crystal & symmetry & case & functional & remark & result \\
\hline
orthorhombic CGeSi2 & Pmc2_1 & neutral Si monovacancy (site 3 of 4), 32-atom simulation cell, with respect to the elemental phases & r²SCAN+SOC & doubtful: it includes the strain energy of another functional's geometry & defect formation enthalpy ΔH_f 1.17 eV \\
AlIn8 & - & (100) film, roughly 10 Å in thickness, outermost In sites occupied by Ga & WC & - & density of electronic states g(E) within roughly 0.2 eV on either side of the Fermi level 0.461 states/eV per atom \\
(001) orthorhombic Ca3In2Mg2 surface & Immm & t_film = 10.5 Å & HSE12s & - & density of electronic states g(E) within roughly 0.2 eV on either side of the Fermi level 0.516 states/eV per atom \\
orthorhombic Co4MoRh2W & Amm2 & neutral W monovacancy, 32-atom simulation cell, with respect to the elemental phases & SevenNet-l3i5 (machine-learned potential) & - & defect formation enthalpy ΔH_f 1.89 eV \\
trigonal Hf3Se8Ta & P-3m1 & neutral Se monovacancy (site 1 of 4), 36-atom simulation cell, with respect to the elemental phases & MS-PBEl & doubtful: it includes the strain energy of another functional's geometry & defect formation enthalpy ΔH_f 3.27 eV \\
monoclinic diphosphorus trisulfide & P2_1/c & - & rev-vdW-DF2 & - & volume per atom 21.8 Å³/atom \\
(10-10) hexagonal Mn3Sn surface & P6_3/mmc & t_film = 13.9 Å & PBEsol & doubtful & work function Φ 4.46 eV \\
orthorhombic Au2BrI & Cmme & - & rev-vdW-DF2 & - & calculated widest gap in the density of states around E_F 1.255 eV; calculated gap between the highest occupied and lowest unoccupied levels 1.255 eV \\
Ti3NbZn8 & P3m1 & Al substituting for Zn (site 1 of 4), 1 in 24 & PBEsol & - & ΔE_sub -0.36 eV \\
monoclinic Ge2N4Zr & Cc & Zr-site Sc, 1 of 4 replaced & GAM & - & net magnetic moment of the simulation cell (spin only) 0.999 μB; largest atomic spin magnetic moment 0.480 μB \\
tetragonal Pd2TiZn3 & P4mm & - & r²SCAN & - & a-axis length 3.181 angstrom; c 8.604 angstrom; crystal density 8.713 g cm⁻³; nearest-neighbor distance averaged over all atoms 2.650 angstrom; minimum atomic pair distance r_min 2.637 angstrom \\
(110) monoclinic F8Zn2Zr surface & C2/m & t_film = 11.2 Å & HSE06 & - & surface formation energy 0.70 J/m2 \\